With HSE06+rVV10 on r²SCAN+rVV10 geometries, we obtain for single Bi atom on freestanding 1T-SnS2 monolayer with one S vacancy in the top S layer (adsorption from the upper side, 47 sheet atoms per supercell) a highest filled level relative to the vacuum (on the atom's side) of -6.23 eV and a lowest empty level relative to the vacuum (on the atom's side) of -5.22 eV.
Calculations on one Al atom on a free-standing pristine ZrS2 monolayer with the octahedral 1T structure (adsorbed state, 48-atom supercell of the sheet) with HSE06+rVV10 on r²SCAN+rVV10 geometries yield a highest filled level relative to the vacuum (on the atom's side) of -5.15 eV and a lowest empty level relative to the vacuum (on the atom's side) of -4.90 eV.